PBEsol at r²SCAN's lattice run on HfSiO4 (space group I41/amd), P on Si's site next to Ti on Hf's site, charge -3, C1 symmetry finished: mean distance from P to 3 O neighbours (for the defect's P) = 1.590 Å